First-principles data

According to DFT (r2SCAN), a (0001)-oriented O2 Si1 surface (P3<sub>1</sub>21) (α-quartz structure, 16.2 Å slab, cut between atomic planes 0.54 Å apart, with O outermost on both sides, reconstructed in a cell of 4.91 × 8.51 Å, for the O atom 0.17 Å below the outermost atom) (remark: the slab may have begun to change phase, so it may depend on the thickness; the clean faces are a reconstruction, which may need heat to form; may depend on the slab's thickness) has a net Bader charge of -1.62 e and a shortest O-Si interatomic distance of 1.609 angstrom.
At the DFT (r2SCAN) level, a (110)-oriented Pt2 Si1 surface (I4/mmm) (uppermost Si in a slab model cut with steps, 16.7 Å thick, lateral cell dimensions 5.58 by 5.96 Å) shows a net Bader charge of 1.38 e and a shortest Si-Pt interatomic distance of 2.331 angstrom.